First-principles data

crystal; space group; case; functional; remark; result
cubic MgO; Fm-3m; Pd substituting for Mg, +2 charge state, 1 × 10²⁰ defects per cm³, at 300 K within the relaxation time approximation, excluding scattering by free carriers; HSE06 (partly with r²SCAN force constants) + T-matrix and Boltzmann transport; "the same calculation in r2SCAN missed its lab check on dopants that give free carriers; the defect's scattering is probably a little low"; "upper cutoff frequency for 50% of the cumulative phonon thermal conductivity 5.9 THz; phonon mean free path (MFP) at which cumulative κ reaches 50% of the total 28 nm"
Si(111)–OH; -; one impact of a neutral 25 eV Ar atom, normal incidence, aimed 0.1 Å from the highest Si atom, on a line passing 0.70 Å from H 2.1 Å above the top and 0.18 Å from O 1.7 Å above the top, slab at 0 K, depth measured below the host's highest atom, negative above it; r²SCAN molecular dynamics; one trajectory, not a mean; "PE gain (t = 1.2 fs) -0.01 eV; PE gain (t = 7.1 fs) 0.15 eV; PE gain (t = 13 fs) 1.93 eV; PE gain (t = 20.3 fs) 9.92 eV; PE gain (t = 21.4 fs) 11.01 eV; PE gain (t = 44.6 fs) 6.70 eV"
initially bare α-quartz SiO2(0001), closed by siloxane bridges, after replacing 1.4 O per nm² by S; -; 1.44 nm² supercell; RPBE//r²SCAN+rVV10; -; vacuum-level shift ΔE_vac from the unmodified surface, with the slab-interior potential as reference -0.03 eV
4H-SiC; P63mc; B on Si's site next to vanadium (V, which isn't a vacancy) on Si's site, 4H polytype, charge -1, spin 1/2, on the hexagonal site of Si and the quasi-cubic site of Si, about C1 symmetry, nucleus: Si with 4 C at 1.86 to 1.89 Å, 3.09 Å from the atom with the most spin; PBEsol on HSE06 geometries; -; atomic spin population (Voronoi partitioning) 0.012 electrons
amorphous Si3N4 with 4.3 NH2 and 4.3 NH per nm²; -; band of the rock of NH2 bonded to Si (3 modes per cell) at the reacting site before the step N-H* + Hf(NMe2)4 → N-Hf(NMe2)3* + HNMe2, 1.2 nm² cell; r²SCAN+rVV10; "such values missed their lab check in r2SCAN+rVV10; one small patch, and a learned potential made the glass"; "minimum harmonic wavenumber among the band's modes 849 1/cm; harmonic frequency ω of the band's highest-frequency mode 869 1/cm; harmonic frequency (E ⊥ surface) 863 1/cm; harmonic wavenumber for an electric field parallel to the surface 857 1/cm"
third intermediate in the aqueous cleavage of the Si-C bond of SiF3-CH2SiH3 (a cluster model of SiC or SiCO) by NH2O⁻; -; "3 further explicit waters, etchant at 1 mol/L, associative path; at this point: adduct"; B3LYP-D4/C-PCM; -; internuclear distance of the scissile Si–C bond to the leaving group 1.916 Å
fluorinated α-Al2O3(1-102) bearing 8.2 terminal F and 8.2 bridging F per nm²; -; "surface F atom (bonded to Al, and to Hf of the adsorbate; 0.1 Å below the adsorbate-free surface's top heavy atom; F-Al 1.75 Å, F-adsorbate Hf 2.12 Å) beside reacted HfCl4 (split into Cl3Hf (on F) and Cl (on Al)), adsorbed at a surface density of 0.82 × 10¹⁴ per cm²"; r²SCAN ΔSCF on r²SCAN+rVV10 geometries; "its lab check passed, but had no case like this; the surface is metastable, as it has a lower form; other products may be lower"; binding energy Eb of the fluorine 1s level with respect to the vacuum level of the surface without adsorbates (calibrated to one measured line) 695.90 eV
hydroxylated monoclinic HfO2(-111), with 2.3 terminal OH and 2.3 bridging OH per nm²; -; "N atom (in C12H29N3Ta; bonded to 2 C and Ta) of the adsorbed product of the step O-H* + Ta(NtBu)(NEt2)3 → O-Ta(NtBu)(NEt2)2* + HNEt2, coverage 0.76 per nm²"; HSE06 ΔSCF on r²SCAN+rVV10 geometries; "not checked against measurements; the product may have lower forms"; N 1s core-level shift relative to N bonded to 2 C and Ta in gas-phase Ta(NtBu)(NEt2)3 0.20 eV